Within SevenNet-0 (machine-learned potential), ZnZr2 (space group #139) (in the AuZr2 lattice) is found to have a min. optical phonon freq. at Γ (imag. as negative) of 127.4 cm^-1.

Cd4Fe2Se3Te3 (space group #6) was studied in SevenNet-l3i5 (machine-learned potential), where its min. optical phonon freq. at Γ (imag. as negative) equals 24.77 cm^-1.